Simulation summary

Task: estimate the r2SCAN result for Au2Rh2Ba3 (C2/m).
Answer: intraband plasma frequency 2.13 eV, RMS Fermi velocity 3.66 ×10⁵ m/s, ρ0λ product 44.5 ×10⁻¹⁶ Ω m², min. plasma freq. 1.81 eV, maximum plasma energy ħω_p 2.63 eV and resistivity scaling figure of merit ρλ for the best axis 32.6 ×10⁻¹⁶ Ω m²

Task: estimate the r2SCAN result for Sn2PtCa (P2_1/m).
Answer: intraband plasma frequency 4.49 eV, RMS Fermi velocity 7.04 ×10⁵ m/s, ρ0λ product 18.0 ×10⁻¹⁶ Ω m², min. plasma freq. 3.48 eV, maximum plasma energy ħω_p 5.04 eV and resistivity scaling figure of merit ρλ for the best axis 14.4 ×10⁻¹⁶ Ω m²

Task: estimate the r2SCAN result for SnSc3 (I4/mmm).
Answer: ⟨ε2^inter⟩ (800–2500 nm) 28

Q: What does r2SCAN shifted to the HSE06 gap give for InMgAgF6 (P4_2nm)?
A: The zero-frequency electronic refractive index is 1.50, the high-frequency dielectric constant ε∞ is 2.25, the n(589 nm) is 1.51, the birefringence in the long-wavelength limit is 0.022, the refractive-index anisotropy at 589 nm is 0.023 and the Abbe value is 58.